First-principles data

| Compound | Case | Theory | Remark | ¹⁷O C_Q [MHz] | Electric field gradient asymmetry parameter |
|---|---|---|---|---|---|
| am-InGaZnO4 | O atom (bonded to 1 In and 2 Ga; 3.21 Å from the defect) at an O vacancy (charge +2; the missing O was bonded to 2 In and 1 Ga; nearest metals In at 2.3 Å, Ga at 2.9 Å, In at 3.0 Å, Ga at 3.7 Å and Ga at 3.8 Å) | DFT (r2SCAN) | such values missed their lab check; a learned potential made the glass | 4.84 | 0.59 |